DFT results

crystal & symmetry & case & functional & remark & result \\
\hline
the aqueous equilibrium [Hg(H2O)6]²⁺ + C5H7O2⁻ ⇌ [Hg(C5H7O2)(H2O)2]⁺ + 4 H2O & - & ligand, in any protonation state: acetylacetonate & PBE0-D3(BJ)/SMD//B3LYP-D4 with 12 explicit outer waters & the same calculation in ωB97M-V/SMD missed its lab check; the method's mean absolute error on like measurements is 2.2 log units & log10 of the binding constant at 25 °C 15.1 \\
AlF$_3$ (bulk) & R-3c & etch reaction AlF3(s) + 2 Hhfac(g) → AlF(hfac)2(g) + 2 HF(g) & HSE06-D3(BJ)//r²SCAN+rVV10 & only r2SCAN+rVV10 has a lab check's verdict & overall reaction energy per atom removed 2.10 eV \\
an adlayer of CH3 on Si-terminated ZrSi2(021) (axes c < a < b) & - & 0.92 nm² cell & rev-vdW-DF2 & not checked against measurements & mean adsorption energy per adsorbate (negative if bound) (1.1 per nm²) -2.82 eV; mean adsorption energy per adsorbate (negative if bound) (2.2 per nm²) -2.77 eV; mean adsorption energy per adsorbate (negative if bound) (3.3 per nm²) -2.69 eV; mean adsorption energy per adsorbate (negative if bound) (5.5 per nm²) -2.48 eV; mean adsorption energy per adsorbate (negative if bound) (6.6 per nm²) -2.40 eV; mean adsorption energy per adsorbate (negative if bound) (7.6 per nm²) -2.25 eV \\
amorphous InGaZnO$_4$ & - & O atom (bonded to 2 In and 1 Ga; 2.61 Å from the defect) at interstitial H (charge +1; as a hydroxyl; nearest metals Ga at 2.5 Å, In at 2.6 Å, In at 2.8 Å, Zn at 2.8 Å and Ga at 2.8 Å) & DFT-r2SCAN & such values missed their lab check; a learned potential made the glass & quadrupole coupling C_Q of ¹⁷O 5.22 MHz; field-gradient asymmetry η 0.29 \\
the reaction CH2NH* → CH2N* + H* on Ni(111) & - & - & harmonic transition-state theory on optB88-vdW//rev-vdW-DF2 & the same calculation in rev-vdW-DF2 missed its lab check on barriers & log10 of the forward rate constant in s⁻¹ (200 °C) 7.0; log10 of the forward rate constant in s⁻¹ (300 °C) 8.1; log10 of the forward rate constant in s⁻¹ (400 °C) 8.9; log10 of the backward rate constant in s⁻¹ (300 °C, per site at unit coverages) 2.6; log10 of the reaction probability per collision from the gas (300 °C) 0.0 \\
gas-phase reaction SiH2(NMe2)2 → SiH3(NMe2) + MeN=CH2 & - & - & ωB97M-V//PBE0-D3(BJ) & not checked against measurements & reaction enthalpy at 298 K 162.7 kJ/mol; Gibbs energy of reaction at 298 K and 1 bar 111 kJ/mol; Gibbs energy of reaction at 500 K and 1 bar 73 kJ/mol; Gibbs energy of reaction at 700 K and 1 bar 36 kJ/mol \\
interstitially incorporated W in amorphous Ti$_{42}$C$_{17}$N$_{41}$ & - & seeded in the largest open-volume sites and relaxed, site-averaged & PBEsol on r²SCAN geometries & the same calculation in r2SCAN missed its lab check; a learned potential made the glass; the glass settled further at some sites; single hops understate the barrier to diffusion & barrier of the easiest single hop 1.25 eV; solution energy at the easiest hop's saddle (against bulk W) 1.69 eV \\
a-In-Zn-O (cation ratio In:Zn = 1:2) & - & interstitial H (charge 0; as H on metal; nearest metals Zn at 1.8 Å, Zn at 2.0 Å, In at 2.2 Å, Zn at 3.1 Å and Zn at 3.1 Å) & LAK on r²SCAN geometries & not checked against measurements; a learned potential made the glass; the structure isn't a minimum in HSE06; this form is never the stable one in HSE06 & standard deviation of the whole ESR pattern from In, Ga and H hyperfine splittings 19.9 mT; standard deviation of the whole ESR pattern from In, Ga and H hyperfine splittings (without the nucleus that adds most) 12.0 mT; participation ratio of the spin (as a share of a cell of about 160 atoms) 0.059 \\